Computed values

According to harmonic transition-state theory on r²SCAN+rVV10//rev-vdW-DF2, the surface reaction HfF4* + SiI3* → HfF3* + SiFI3* on the Si-terminated HfSi(210) surface (axes b < c < a) (remark: the same calculation in rev-vdW-DF2 missed its lab check on barriers; an adsorbate has partly split; close to its periodic image, so may depend on the cell's size; a much lower path may exist; only an estimate, as no saddle converged; further bonds break past the saddle) has a log10 of the forward rate constant in s⁻¹ at 200 °C, per site at unit coverages of -14.0, a log10 of the forward rate constant in s⁻¹ at 300 °C, per site at unit coverages of -9.3, a log10 of the forward rate constant in s⁻¹ at 400 °C, per site at unit coverages of -6.0 and a log10 of the reverse reaction rate per site in s⁻¹ at unit coverages and 300 °C of -0.7.

At the harmonic transition-state theory on optB88-vdW//rev-vdW-DF2 level, the decomposition of SiH<sub>3</sub>CH<sub>3</sub>* to CH<sub>3</sub>* + SiH<sub>3</sub>* on Si-terminated NiSi<sub>2</sub>(111) with an overlayer of 15.6 Si atoms nm⁻² (lateral cell area: 1.15 nm²) (remark: the same calculation in rev-vdW-DF2 missed its lab check on clean surfaces' barriers) shows a log10(k<sub>1</sub>/s⁻¹), forward step, T = 200 °C of -7.4, a log10(k<sub>1</sub>/s⁻¹), forward step, T = 300 °C of -4.1, a log10(k<sub>1</sub>/s⁻¹), forward step, T = 400 °C of -1.8 and a log10 of the fraction of gas-phase collisions with the surface that lead to reaction at 300 °C of -16.3.

According to harmonic transition-state theory on rev-vdW-DF2, the reaction Ti(CH3)2* → Ti(CH2)(CH3)* + H* on Si/Ti-terminated Ti5Si3(0001) (remark: this method missed its lab check on barriers; the program warned about an electronic state) has a log10(k<sub>1</sub>/s⁻¹), forward step, T = 200 °C of 7.0, a log10(k<sub>1</sub>/s⁻¹), forward step, T = 300 °C of 8.0, a log10(k<sub>1</sub>/s⁻¹), forward step, T = 400 °C of 8.8 and a log10 of the reverse reaction rate per site in s⁻¹ at unit coverages and 300 °C of -0.4.

According to harmonic transition-state theory on r²SCAN+rVV10//rev-vdW-DF2, the reaction AlH2(dmap)* → AlH(dmap)* + H* on Al/Cu-terminated η2-CuAl(001) (axes b < c < a) (dmap: 1-dimethylamino-2-propoxide) (remark: the same calculation in rev-vdW-DF2 missed its lab check on barriers) has a log10(k<sub>1</sub>/s⁻¹), forward step, T = 200 °C of 4.5, a log10(k<sub>1</sub>/s⁻¹), forward step, T = 300 °C of 6.1, a log10(k<sub>1</sub>/s⁻¹), forward step, T = 400 °C of 7.2, a log10 of the reverse reaction rate per site in s⁻¹ at unit coverages and 300 °C of 9.2 and a log10 of the fraction of gas-phase collisions with the surface that lead to reaction at 300 °C of 0.0.

According to harmonic transition-state theory on r²SCAN+rVV10//rev-vdW-DF2, the reaction Cu(hfac)(vtms)* → Cu(hfac)* + vtms* on Cu(111) (hfac: hexafluoroacetylacetonate, vtms: vinyltrimethylsilane, SiC5H12) (remark: the same calculation in rev-vdW-DF2 missed its lab check on barriers; only an estimate, as no saddle converged) has a log10(k<sub>1</sub>/s⁻¹), forward step, T = 200 °C of 6.7, a log10(k<sub>1</sub>/s⁻¹), forward step, T = 300 °C of 7.7, a log10(k<sub>1</sub>/s⁻¹), forward step, T = 400 °C of 8.4, a log10 of the reverse reaction rate per site in s⁻¹ at unit coverages and 300 °C of 10.6 and a log10 of the fraction of gas-phase collisions with the surface that lead to reaction at 300 °C of 0.0.

At the harmonic transition-state theory on rev-vdW-DF2 level, Rh(CH<sub>2</sub>CHCH<sub>2</sub>)(CO)<sub>2</sub>* → Rh(CH<sub>2</sub>CHCH<sub>2</sub>)(CO)* + CO* on CH<sub>2</sub>CHCH<sub>2</sub>/Rh(111) (CH<sub>2</sub>CHCH<sub>2</sub> precoverage = 2.0 nm⁻²) (lateral cell area: 1.01 nm²) (remark: this method missed its lab check on clean surfaces' barriers; no saddle, as the path falls straight to the products; may be too fast, as any rise to the separated fragments isn't counted) shows a log10(k<sub>1</sub>/s⁻¹), forward step, T = 200 °C of 13.0, a log10(k<sub>1</sub>/s⁻¹), forward step, T = 300 °C of 13.1, a log10(k<sub>1</sub>/s⁻¹), forward step, T = 400 °C of 13.1 and a log10 of the reactive sticking probability at 300 °C, assuming no blocking by the layer of 0.0.

At the harmonic transition-state theory on optB88-vdW//rev-vdW-DF2 level, dissociation of adsorbed SiH<sub>3</sub>CH<sub>3</sub> into adsorbed CH<sub>3</sub> and SiH<sub>3</sub> on the Si-terminated (111) surface of C54 TiSi<sub>2</sub> carrying 10.3 Cl atoms per nm² (lateral cell area: 1.36 nm²) (remark: the same calculation in rev-vdW-DF2 missed its lab check on clean surfaces' barriers; the surface itself rearranges; the layer rearranges into a lower form than its reference; the layer has a lower arrangement that the search missed; the barrier may be too high, as the path starts above the reactants' lowest state; counts from the reactant's rearranged layer; the top may be too high, as its layer is in a higher form than the reactant's; may include a further rebuilding of the surface) shows a log10(k<sub>1</sub>/s⁻¹), forward step, T = 200 °C of -22.0, a log10(k<sub>1</sub>/s⁻¹), forward step, T = 300 °C of -16.4 and a log10(k<sub>1</sub>/s⁻¹), forward step, T = 400 °C of -12.4.

At the harmonic transition-state theory on rev-vdW-DF2 level, the decomposition of SiHCl<sub>3</sub>* to SiHCl<sub>2</sub>* + Cl* over silicon-terminated tetragonal MoSi<sub>2</sub>(112) with preadsorbed molybdenum (19.4 atoms/nm²) (lateral cell area: 1.24 nm²) (remark: this method missed its lab check on clean surfaces' barriers; an adsorbed state may be short-lived; it may split as it lands; no saddle was found on the path; further bonds break past the saddle) shows a log10(k<sub>1</sub>/s⁻¹), forward step, T = 200 °C of 10.0, a log10(k<sub>1</sub>/s⁻¹), forward step, T = 300 °C of 10.6 and a log10(k<sub>1</sub>/s⁻¹), forward step, T = 400 °C of 11.0.

According to harmonic transition-state theory on optB88-vdW//rev-vdW-DF2, the reaction CH3CH* → CH2CH* + H* on Hf/N-terminated HfN(100) (remark: the same calculation in rev-vdW-DF2 missed its lab check on barriers) has a log10(k<sub>1</sub>/s⁻¹), forward step, T = 200 °C of 7.4, a log10(k<sub>1</sub>/s⁻¹), forward step, T = 300 °C of 8.3, a log10(k<sub>1</sub>/s⁻¹), forward step, T = 400 °C of 8.9 and a log10 of the reverse reaction rate per site in s⁻¹ at unit coverages and 300 °C of 4.7.

At the harmonic transition-state theory on r²SCAN+rVV10//rev-vdW-DF2 level, the cleavage of adsorbed SiH<sub>2</sub>I<sub>2</sub> to adsorbed SiHI<sub>2</sub> plus adsorbed H on Ru/Si-terminated CsCl-type RuSi(110) precovered to 2.1 tmm per nm² (0.97 nm² cell, tmm: trimethylenemethane) (remark: the same calculation in rev-vdW-DF2 missed its lab check on clean surfaces' barriers; the surface itself rearranges; the layer rearranges into a higher form than its reference, and a lower one may exist; it may split as it lands; the barrier may be too low, as DFT didn't follow the whole path) shows a log10(k<sub>1</sub>/s⁻¹), forward step, T = 200 °C of 12.0, a log10(k<sub>1</sub>/s⁻¹), forward step, T = 300 °C of 12.2 and a log10(k<sub>1</sub>/s⁻¹), forward step, T = 400 °C of 12.3.

At the harmonic transition-state theory on optB88-vdW//rev-vdW-DF2 level, the reaction Cu(cyclo[CCHCHCHCH])(P(CH3)3)* → Cu(P(CH3)3)* + cyclo[CCHCHCHCH]* on Al-terminated θ-CuAl2(001) (remark: the same calculation in rev-vdW-DF2 missed its lab check on barriers; no saddle, as the path falls straight to the products) shows a log10(k<sub>1</sub>/s⁻¹), forward step, T = 200 °C of 11.3, a log10(k<sub>1</sub>/s⁻¹), forward step, T = 300 °C of 11.5, a log10(k<sub>1</sub>/s⁻¹), forward step, T = 400 °C of 11.6 and a log10 of the reverse reaction rate per site in s⁻¹ at unit coverages and 300 °C of 5.5.

According to harmonic transition-state theory on r²SCAN+rVV10//rev-vdW-DF2, the reaction SiH4* → SiH3* + H* on Si-terminated IrSi(011) (axes b < a < c) precovered with 2.5 CH2CHCH2 per nm² (lateral cell area: 1.57 nm²) (remark: the same calculation in rev-vdW-DF2 missed its lab check on clean surfaces' barriers) has a log10(k<sub>1</sub>/s⁻¹), forward step, T = 200 °C of 11.1, a log10(k<sub>1</sub>/s⁻¹), forward step, T = 300 °C of 11.0, a log10(k<sub>1</sub>/s⁻¹), forward step, T = 400 °C of 11.0 and a log10 of the reverse reaction rate per site in s⁻¹ at unit coverages and 300 °C of -7.4.